Computed values

Compound & Symmetry & Case & experiment & Method & Result \\
\hline
AlB2-type VB2 & P6/mmm & +1.5% uniaxial strain along [11-20], other dimensions held & unstrained VB2 (P6/mmm): resistivity 16 μΩ cm & DFT (r2SCAN) & intrinsic resistivity at 300 K 8.7 μΩ-cm \\
c-BP & - & pressure: 8 GPa & BP (zincblende, F-43m) at ambient pressure: electron mass 0.67 m_e (300 K) & TPSS & electron effective mass 0.31 m0 \\